{"compound": "MoVS₄", "space_group": "P6̄m2", "system": "I-for-S substitution (I_{S}) (next to 3 Mo), sublattice concentration 1/16", "method": "PBE+D3(BJ)", "length of lattice vector a [Å]": 3.157, "cell parameter along the c axis [Å]": 11.93, "average nearest-neighbor distance at the 3-coordinate dopant site [Å]": 2.730, "relative change in volume per atom [%]": 1.777}